Calculated properties

Q: What does transition-state theory on r²SCAN+rVV10 give for bis(cyclopentadienyl)ruthenium adsorbed on a full inhibitor layer of trimethoxy(propyl)silane (bound by Si(nPr)(OMe)3 + H* → SiC5H13O2* + CH4O; 2.8 per nm²), less one molecule per cell, on amorphous SiO2 with 4.1 OH per nm² (1.45 nm² cell) (remark: not checked against measurements; one patch of a glass that a learned potential made; the slab has a lower form; with estimated vibrations)?
A: The Arrhenius activation energy of molecular desorption at 250 °C is 0.62 eV, the lg(A/s⁻¹) for desorption of the undissociated molecule, T = 250 °C is 16.3, the log10[k_des,mol (s⁻¹)] at 150 °C is 8.9, the log10[k_des,mol (s⁻¹)] at 250 °C is 10.4 and the log10[k_des,mol (s⁻¹)] at 350 °C is 11.3.

Q: What does transition-state theory on r²SCAN+rVV10 give for pentakis(dimethylamido)tantalum adsorbed on a full inhibitor layer of bis(dimethylamino)dimethylsilane (bound by SiMe2(NMe2)2 → SiC4H12N* + C2H6N*; 1.3 per nm²), less one molecule per cell, on clean W(110) (1.48 nm² supercell) (remark: not checked against measurements; with estimated vibrations)?
A: The Arrhenius activation energy of molecular desorption at 250 °C is 1.12 eV, the lg(A/s⁻¹) for desorption of the undissociated molecule, T = 250 °C is 19.6, the log10[k_des,mol (s⁻¹)] at 150 °C is 6.3, the log10[k_des,mol (s⁻¹)] at 250 °C is 8.8 and the log10[k_des,mol (s⁻¹)] at 350 °C is 10.5.

Task: estimate the transition-state theory on r²SCAN+rVV10 result for bis(ethylcyclopentadienyl)ruthenium adsorbed on a full inhibitor layer of chlorotrimethylsilane (bound by SiMe3Cl → SiC3H8Cl* + ½ H2; 1.9 per nm²) on clean Ru(0001) (1.57 nm² supercell) (remark: not checked against measurements; with estimated vibrations).
Answer: Arrhenius activation energy of molecular desorption at 250 °C 1.33 eV, lg(A/s⁻¹) for desorption of the undissociated molecule, T = 250 °C 18.5, log10[k_des,mol (s⁻¹)] at 150 °C 2.6, log10[k_des,mol (s⁻¹)] at 250 °C 5.7 and log10[k_des,mol (s⁻¹)] at 350 °C 7.7

Q: What does transition-state theory on optB88-vdW//r²SCAN+rVV10 give for B2H6 adsorbed on a-Si3N4 surface bearing 4.3 NH2 groups and 4.3 NH groups per nm² (1.16 nm² supercell) (remark: not checked against measurements; one patch of a glass that a learned potential made; the slab has a lower form)?
A: The Arrhenius activation energy of molecular desorption at 250 °C is 0.37 eV, the log10[k_des,mol (s⁻¹)] at 150 °C is 10.3, the log10[k_des,mol (s⁻¹)] at 250 °C is 11.2, the log10[k_des,mol (s⁻¹)] at 350 °C is 11.8 and the log10[k_des,mol (s⁻¹)] at 450 °C is 12.1.

Task: estimate the transition-state theory on rev-vdW-DF2//r²SCAN+rVV10 result for MoO2Cl2 adsorbed on a full inhibitor layer of benzaldehyde (bound by benzaldehyde → C7H5O* + ½ H2; 2.0 per nm²) on clean Mo(110) (1.54 nm² supercell) (remark: not checked against measurements; with estimated vibrations).
Answer: Arrhenius activation energy of molecular desorption at 400 °C 2.13 eV, log10[k_des,mol (s⁻¹)] at 250 °C -2.3, log10[k_des,mol (s⁻¹)] at 400 °C 2.3 and log10[k_des,mol (s⁻¹)] at 550 °C 5.1

Task: estimate the transition-state theory on r²SCAN+rVV10 result for tricarbonyl(trimethylenemethane)ruthenium adsorbed on a full inhibitor layer of 3-hexyne (bound by hexyne → C6H9* + ½ H2; 2.8 per nm²), less one molecule per cell, on bare TiN(100) surface (1.78 nm² supercell) (remark: not checked against measurements; its electronic state is in doubt; with estimated vibrations).
Answer: Arrhenius activation energy of molecular desorption at 250 °C 0.86 eV, lg(A/s⁻¹) for desorption of the undissociated molecule, T = 250 °C 19.7, log10[k_des,mol (s⁻¹)] at 150 °C 9.4, log10[k_des,mol (s⁻¹)] at 250 °C 11.4 and log10[k_des,mol (s⁻¹)] at 350 °C 12.7

Task: estimate the transition-state theory on ωB97M-V//r²SCAN+rVV10 result for benzaldehyde adsorbed on amorphous Al2O3 film surface with an areal OH density of 7.2/nm² (1.11 nm² supercell) (remark: not checked against measurements; one patch of a glass that a learned potential made; the slab has a lower form).
Answer: Arrhenius activation energy of molecular desorption at 250 °C 1.11 eV, log10[k_des,mol (s⁻¹)] at 150 °C 4.6, log10[k_des,mol (s⁻¹)] at 250 °C 7.2, log10[k_des,mol (s⁻¹)] at 350 °C 8.9 and log10[k_des,mol (s⁻¹)] at 450 °C 10.1

Q: What does transition-state theory on r²SCAN+rVV10 give for bis(ethylcyclopentadienyl)ruthenium adsorbed on a full inhibitor layer of ethanol (bound by EtOH → C2H5O* + ½ H2; 4.7 per nm²), less one molecule per cell, on bare Cu(111) (1.48 nm² cell) (remark: not checked against measurements; with estimated vibrations)?
A: The Arrhenius activation energy of molecular desorption at 250 °C is 0.66 eV, the lg(A/s⁻¹) for desorption of the undissociated molecule, T = 250 °C is 18.2, the log10[k_des,mol (s⁻¹)] at 150 °C is 10.4, the log10[k_des,mol (s⁻¹)] at 250 °C is 11.9 and the log10[k_des,mol (s⁻¹)] at 350 °C is 12.9.

Q: What does transition-state theory on r²SCAN+rVV10 give for Mo(CO)6 adsorbed on bare Pt(111) (1.07 nm² cell) (remark: a lower, reacted state exists; its electronic state is in doubt)?
A: The Arrhenius activation energy of molecular desorption at 250 °C is 2.87 eV, the lg(A/s⁻¹) for desorption of the undissociated molecule, T = 250 °C is 18.7, the log10[k_des,mol (s⁻¹)] at 150 °C is -15.6, the log10[k_des,mol (s⁻¹)] at 250 °C is -9.0, the log10[k_des,mol (s⁻¹)] at 350 °C is -4.6 and the log10[k_des,mol (s⁻¹)] at 450 °C is -1.4.

Task: estimate the transition-state theory on HSE06-D3(BJ)//r²SCAN+rVV10 result for 3-hexyne adsorbed on native oxide of tungsten, modeled as amorphous WO3 with 4.1 OH per nm² (1.46 nm² supercell) (remark: not checked against measurements; one patch of a glass that a learned potential made).
Answer: Arrhenius activation energy of molecular desorption at 250 °C 0.72 eV, log10[k_des,mol (s⁻¹)] at 150 °C 8.3, log10[k_des,mol (s⁻¹)] at 250 °C 10.0, log10[k_des,mol (s⁻¹)] at 350 °C 11.1 and log10[k_des,mol (s⁻¹)] at 450 °C 11.8

Q: What does transition-state theory on rev-vdW-DF2//r²SCAN+rVV10 give for H2 adsorbed on amorphous HfO2 with 6.7 OH per nm², carrying the product of O-H* + RuO4 → O-RuO3(OH)* (1.19 nm² supercell) (remark: not checked against measurements; one patch of a glass that a learned potential made)?
A: The Arrhenius activation energy of molecular desorption at 250 °C is 0.02 eV, the log10[k_des,mol (s⁻¹)] at 150 °C is 12.4, the log10[k_des,mol (s⁻¹)] at 250 °C is 12.4, the log10[k_des,mol (s⁻¹)] at 350 °C is 12.5 and the log10[k_des,mol (s⁻¹)] at 450 °C is 12.5.

Q: What does transition-state theory on HSE06-D3(BJ)//r²SCAN+rVV10 give for bis(ethylbenzene)molybdenum adsorbed on Si(100)-(2×1) with H-Si-Si-H surface dimers (one H per dimer atom) (1.18 nm² supercell) (remark: not checked against measurements; a structure isn't fully relaxed; an electron probably moves on adsorption; crowded by its periodic images)?
A: The Arrhenius activation energy of molecular desorption at 250 °C is 0.78 eV, the log10[k_des,mol (s⁻¹)] at 150 °C is 8.4, the log10[k_des,mol (s⁻¹)] at 250 °C is 10.2, the log10[k_des,mol (s⁻¹)] at 350 °C is 11.4 and the log10[k_des,mol (s⁻¹)] at 450 °C is 12.3.